DFT results

PET-MAD-S 1.6+D3(BJ) (machine-learned potential) predicts that SiC3 (space group P-4m2) (under biaxial strain of +4.5% in the (001) plane, other dimensions fixed) has an energy difference ΔE with respect to the unstrained lattice of 62.45 meV/atom and a mean biaxial stress (tension positive) of 25.84 GPa.

GFN1-xTB (tight binding) gives InAlPAs (space group P3m1) ((0001) plane strained biaxially by +1%) a min. optical phonon freq. at Γ (imag. as negative) of 21.81 1/cm.

LDA (VWN) predicts that MnPtPd2Fe4 (space group Pmmm) has a DOS at the Fermi level of 0.994 states/eV per atom, a DOS spin polarization near EF of -57.16 % and a maximum local spin moment of 3.304 Bohr magnetons.

PBE+D3(BJ) predicts that Mn2Sb2Te5 (space group P-3m1) (uniaxially strained by -0.75% along [11-20]) has a magnetization M of 1.07 Bohr magnetons per atom.

PBE predicts that Ag2HBr (space group P4/nmm) has a hole conductivity effective mass (directional harmonic mean) of 0.574 m₀.

r2SCAN gives CrMoO6 (space group Amm2) (under 6 GPa pressure) (remark: doubtful) a hole conductivity effective mass (directional harmonic mean) of 1.439 m₀.

PET-OMAD-S (machine-learned potential) predicts that GePbCSn (space group R3m) has a stiffness matrix element C11 of 111.2 GPa, a stiffness matrix element C12 of 43.84 GPa, a stiffness matrix element C13 of 46.07 GPa, a stiffness matrix element C33 of 75.07 GPa and a stiffness matrix element C44 of -2.21 GPa.

r2SCAN gives SiGe (space group P3m1) a calculated density of 3.927 g/cm3, a ⟨dNN⟩ of 2.398 Å, an a-axis lattice constant of 3.914 Å, a lattice parameter c of 60.99 Å and a ⟨dNN⟩ (Ge site, 4-fold coordination) of 2.400 Å.

r2SCAN gives TiNbCSi (space group R3m) (under 6 GPa pressure) a near-Fermi-level density of states (DOS, window half-width ≈ 0.2 eV) of 0.544 states/eV per atom and a ⟨vF⟩ of 4.567 10⁵ m/s.

PBE0 gives CdNiCl4 (space group C2/m) (uniaxially strained by +1.2% along [010]) a maximum local spin moment of 1.706 Bohr magnetons.

HSE06 gives rocksalt calcium telluride a calculated minimum direct energy gap of 3.585 eV.

GLLB-SC gives Ga5AlP6 (space group P3m1) a calculated Eg of 2.27 eV.